DFT results

HSE06 hybrid DFT gives manganese gallate (I-4, #82) a Γ-point frequency of the computational cell's topmost phonon branch of 735.4 cm⁻¹.
TM gives RbCN (Pmmn, #59) a hole effective mass (harmonic mean over directions) of 3.571 m0.
r2SCAN meta-GGA gives Ca₂AsF (Pmmn, #59) a cell volume per atom of 22.3 Å3/atom.
HSE06 hybrid DFT predicts that ordered Ge₀.₂Si₀.₈ (I-4m2, #119) (external pressure of 1.5 GPa) has a cell volume per atom of 20.3 Å3/atom.